Computed values

When a vacancy of Ti in rutile TiO2 [P42/mnm] (net spin 0 μB at charge -2 and 1 μB at charge -3, in a metastable form at charge -3) is calculated with HSE (remark: one charge is never the lowest (negative U); an unsure charge correction; depends on the cell's size), the mass-weighted displacement ΔQ between the charge states (-2/-3) is 1.47 amu^½ Å and the largest displacement of an atom between the charge states (-2/-3) is 0.11 Å.
When one Kr atom in amorphous TiSi2O6 network (energetically preferred site in one glass model, centered 3.07 Å from the nearest atom of the unperturbed network, closest approach Kr–O at 3.17 Å) is calculated with r²SCAN on r²SCAN+rVV10 geometries (remark: not checked against measurements; a learned potential made the glass), the solution energy (from the free gas, negative if bound) is -0.02 eV.
We ran RPBE on CdTe [F-43m] (in biaxial tension in (111), equal strains in the plane, free along its normal) and found that its mean in-plane true stress (at 12% biaxial strain) is 4.34 GPa and its mean in-plane true stress (at 14% biaxial strain) is 4.57 GPa.
When a surface Hf atom (bonded to 7 O, and to F of the adsorbate; 1.6 Å below the adsorbate-free surface's top heavy atom) beside intact adsorbed SiF2 on amorphous HfO2 with a surface OH density of 6.7 nm⁻² (coverage = 0.84/nm2) is calculated with r²SCAN ΔSCF on r²SCAN+rVV10 geometries (remark: its lab check passed, but had no case like this; one small patch, and a learned potential made the glass; its calibration, in a metal, may not carry over; less sure for a transition metal in a compound), the core-level Hf 4f7/2 binding energy (from the vacuum level of the adsorbate-free surface, calibrated to one measured line) is 21.52 eV.
When atomic oxygen adsorbed on rhodium (211) with oxygen preadsorbed at 7.9 atoms/nm² (A = 1.78 nm²) is calculated with r²SCAN+rVV10//rev-vdW-DF2 (remark: the same calculation in rev-vdW-DF2 missed its lab check on clean surfaces; the layer rearranges into a higher form than its reference, and a lower one may exist; the slab's lower magnetic state isn't used), the formation energy (against H2O(g) and H2(g)) is 0.94 eV.
We ran DD-r²SCAN on N on O's site in cubic Sc2O3 [Ia-3] (net spin 0 μB at charge +1 and 1 μB at charge 0) (remark: a lower electronic state was found; such values missed their lab check) and found that its relaxation energy (charge +1, from the geometry of charge 0) is 2.32 eV and its relaxation energy (charge 0, from the geometry of charge +1) is 4.16 eV.
We ran ωB97M-V/C-PCM//B3LYP-D4 with no outer waters on the complexation reaction [Cr(C2O4)(H2O)4]⁺ + C2O4²⁻ → [Cr(C2O4)2(H2O)2]⁻ + 2 H2O in water (ligand, in any protonation state: oxalate) (remark: the same calculation in ωB97M-V/SMD missed its lab check; a structure keeps a stray imaginary mode) and found that its log10 of the binding constant at 25 °C is 29.7.
When an intermediate of the gas-phase protolysis Mo(CH2CHCH2)4 + HCl → Mo(CH2CHCH2)3Cl + CH3CHCH2 (singlet, whose only reacting bonds are the old Mo-C and the new H-C) is calculated with ωB97M-V//ωB97X-D3(BJ) (remark: not checked against measurements), the enthalpy at 298 K relative to the separated reactants is 56.4 kJ/mol.
We ran r²SCAN+rVV10 on the band of the antisymmetric Si-O stretch of OH bonded to Si (mixed with the bend of OH bonded to Si; one mode per cell) at the reacting site before the step O-H* + HfCl4 → O-HfCl3* + HCl on amorphous SiO2 surface with 4.1 OH groups per nm² (simulation cell of 1.5 nm²) (remark: one small patch, and a learned potential made the glass) and found that its mean length of the stretching bonds is 1.611 Å, its Cartesian force constant between the bond's two atoms (along the bond) is 28.9 eV/Å² and its share of the named motion in the band is 48 %.
When a 2-atom Zn cluster on bare RuAl(110) (lowest flat-lying form) is calculated with GGA-PBEsol, the shortest Zn-Zn distance within the cluster is 2.94 Å, the shortest distance to a surface Ru atom is 2.44 Å, the net Bader charge on the cluster is 0.22 e, the net Hirshfeld spin moment on the cluster is 0.0 μB and the adhesion energy against the free cluster frozen in this shape (positive if bound) is 3.97 eV.
When perovskite (CaTiO3)_8 containing 1 Ca-site Ba and 1 Ti-site Zr (one SQS supercell relaxed to zero stress, P1 symmetry) is calculated with r²SCAN+rVV10 (remark: not checked against measurements), the share of O in the valence band edge is 0.98, the share of Ti in the conduction band edge is 0.90 and the share of O in the conduction band edge is 0.07.
We ran B3LYP-D4/C-PCM on the aqueous cleavage of the In-As bond of In(OH)2(H2O)-AsH2 (a cluster model of InAs) by OH⁻ (1 further explicit water, etchant at 1 mol/L, hydrolysis) (remark: this method missed its lab check; the metal has fewer neighbors than in many solids, so may react far more easily than its film; the metal may hold too few waters; with so few waters the barrier may be far off; ωB97M-V's barriers on metals are below measured ones) and found that its Gibbs energy rise at 25 °C (between the two points that set ωB97M-V's barrier) is 124.6 kJ/mol.
We ran rev-vdW-DF2 on the reaction Ni(CH2CHCH2)(Cp)* → Ni(CH2CHCH)(Cp)* + H* on Si-terminated NiSi2(111) precovered with 5.2 I per nm² (A = 1.15 nm²) (remark: this method missed its lab check on clean surfaces' barriers; the barrier may be too high, as the path starts above the reactants' lowest state; the barrier may be too low, as DFT didn't follow the whole path; any barrier to entering the layer is left out) and found that its energy of the transition state relative to the gas-phase reactant is -0.14 eV.
When the recoil ejection of Mo from the surface of monolayer of MoS2 with S replaced by O at 2.9 per nm² (out-of-plane outward kick to Mo, surface bonds 4 Mo-S and 2 Mo-O, 1.66 Å below the highest atom, 1.40 nm² cell, T 0 K) is calculated with r²SCAN, the mean length of its Mo-S bonds to the surface (before the kick) is 2.41 Å, the mean length of its Mo-O bonds to the surface (before the kick) is 2.09 Å, the Bader charge of the kicked Mo (before the kick) is 1.37 e, the mean Bader charge of the O bonded to it (before the kick) is -0.94 e and the mean Bader charge of the S bonded to it (before the kick) is -0.55 e.
When SiBr2I* → SiBr2* + I* on the Si-terminated Mo5Si3(110) surface is calculated with RPBE//rev-vdW-DF2 (remark: not checked against measurements), the reaction energy (each species adsorbed separately) is -1.45 eV.
We ran harmonic transition-state theory on RPBE//rev-vdW-DF2 on the RhH(PF3)2* + H* → Rh(PF3)2* + H2* step on the (110) surface of RhAl with mixed Al/Rh termination (remark: only an estimate, as no saddle converged) and found that its log10 of the forward rate constant in s⁻¹ (200 °C, per site at unit coverages) is 9.6, its log10 of the forward rate constant in s⁻¹ (300 °C, per site at unit coverages) is 10.3, its log10 of the forward rate constant in s⁻¹ (400 °C, per site at unit coverages) is 10.8 and its log10 of the backward rate constant in s⁻¹ (300 °C, per site at unit coverages) is 11.9.
We ran r²SCAN on a Zn atom (neighbours O at 1.95, 1.99 and 2.01 Å; H at 1.74 Å; nearest metal Zn at 2.89 Å; 1.74 Å from the defect) at an O vacancy holding one H (charge 0; as H on metal; the missing O was bonded to 1 Ga and 2 Zn; nearest metals Ga at 1.6 Å, Zn at 1.9 Å, Zn at 1.9 Å, Zn at 2.9 Å and Ga at 3.2 Å) in amorphous Ga-Zn-O with Ga:Zn = 1:5 (remark: a learned potential made the glass; it may ionize in a larger cell; this form is never the stable one in HSE06) and found that its net s spin on the atom (in its PAW sphere) is -0.004 electrons, its net p spin on the atom (in its PAW sphere) is 0.001 electrons and its net d spin on the atom (in its PAW sphere) is 0.020 electrons.
We ran ωB97M-V//ωB97X-D3(BJ) on gaseous CrO2(NMe2)2 (name: bis(dimethylamido)dioxochromium) and found that its change in the anion's energy on relaxing from the neutral's geometry is -0.81 eV.
When the reaction O-H* + GaMe2Cl → O-GaMeCl* + CH4 (first ligand exchange) on hydroxylated β-Ga2O3(010) surface (5.8 terminal OH nm⁻², 5.8 bridging OH nm⁻²) (surface supercell of 1.37 nm²) is calculated with HSE06-D3(BJ)//r²SCAN+rVV10 (remark: not checked against measurements), the adsorption energy before reaction (negative if bound) is -1.60 eV, the reaction energy (from the separated reactants to the separated products) is -1.51 eV, the reaction energy (from the separated reactants to the separated products, at the best site found) is -2.37 eV, the reaction energy (from the separated reactants to the adsorbed products, before desorption) is -1.65 eV and the desorption energy of the gaseous product is 0.14 eV.
When atomic O on the Pt(111) surface (the most weakly bound atom of an adsorbed layer of 4.2 O atoms/nm² (2 per cell), with the others left on the surface, most stable site) is calculated with rev-vdW-DF2, the height of O above the clean surface's top atoms is 1.20 Å, the distance from O to the nearest Pt is 2.03 Å, the distance from O to the nearest other O of the layer is 2.96 Å and the Bader charge of O is -0.65 e.
When a C atom (in C13H17HfO; bonded to 3 H and O) of reacted Hf(MeCp)2Me(OMe) (split into C13H17HfO (on Mo and O) and CH3 (on Mo)) on 0.5 ML O(3-fold hollow)/Mo(110)-(2×1) (coverage = 0.55/nm2) is calculated with PBEsol ΔSCF on r²SCAN+rVV10 geometries (remark: not checked against measurements; other products may be lower), the core-level C 1s binding-energy shift (relative to C bonded to 3 H and O in gaseous Hf(MeCp)2Me(OMe), after adding the adsorbate-free surface's work function) is -0.53 eV.
We ran transition-state theory on r²SCAN-D4//PBE0-D3(BJ) with Lindemann falloff on the gas-phase reaction Nb((CH3)3CN)(N(CH3)2)3 → Nb((CH3)3CN)(CH3NCH2)(N(CH3)2) + HN(CH3)2 (remark: the same calculation in ωB97M-V missed its lab check on main-group rates; the saddle lies below the separated products) and found that its log10 of an upper bound on the rate constant in s⁻¹ (300 °C, in 100 Pa of N2) is -1.8.
We ran HSE06 on r²SCAN geometries on an O atom (bonded to 3 Ga; 3.66 Å from the defect) at an O vacancy (charge +2; the missing O was bonded to 1 In and 2 Ga; nearest metals Ga at 2.1 Å, In at 2.1 Å, Ga at 2.2 Å, Ga at 2.6 Å and Ga at 3.4 Å) in amorphous In-Ga oxide (In:Ga = 1:2) (remark: such values missed their lab check; a learned potential made the glass) and found that its quadrupole coupling C_Q of ¹⁷O is 5.85 MHz.
We ran optB88-vdW//rev-vdW-DF2 on WO2Cl2 adsorbed on Si-terminated tetragonal WSi2(112) precovered with 5.6 I per nm² (1.24 nm² cell) (remark: may include a further rebuilding of the surface; a rough estimate, and no saddle; the path's top lies elsewhere) and found that its energy to press the molecule through the layer, relative to the gas is 0.67 eV.